* Cl/NH-terminated β-Si3N4(0001) (6.0 Cl nm⁻², 6.0 NH nm⁻²), (dimethylamino)trimethylsilane adsorbed, A = 1.50 nm² per cell: r2SCAN+rVV10 change in the cell's dipole moment on adsorption (positive if its positive end points outward) 0.07 e Å, zero-point correction to the adsorption energy 0.01 eV, harmonic entropy of adsorption (250 °C, 1 bar) -159 J/(mol K)
* He + Kr system (two neutral atoms in free space), lowest-energy state found, separate α and β spatial orbitals: scalar-relativistic r2SCAN net number of unpaired spins (1.6 Å apart) 0.00, net number of unpaired spins (1.8 Å apart) 0.00, net number of unpaired spins (2 Å apart) 0.00, net number of unpaired spins (2.2 Å apart) 0.00, net number of unpaired spins (2.4 Å apart) 0.00, net number of unpaired spins (2.6 Å apart) 0.00
* a-SiN:H ([H] = 20 at.%, cell composition Si44N62H26), reaction Si-N + H2S → Si-SH + H-N of one molecule with one Si-N bond, typical-bond average, N = 3: r2SCAN+rVV10 (remark: barely checked against measurements; the glass is a bond-switching model; probably about 0.2 eV too low, to judge by coupled cluster on molecules; many such bonds gave no path; at some sites the attacked bond doesn't fully break; at some sites it includes a lasting rearrangement of the glass; at some sites a higher saddle may lie on the way) transition-state energy (relative to the free gas and the empty glass) 2.79 eV
* clean Cu(111), band of the in-plane vibration of H bonded to three Cu (the lower in wavenumber of 2 such; one mode per cell) at the reacting site after the step aniline → NHPh* + H* (aniline dissociates at a bond to H), in-plane cell area of 0.9 nm²: rev-vdW-DF2 (remark: such values missed their lab check in r2SCAN+rVV10; the product may have lower forms) harmonic wavenumber 775 cm-1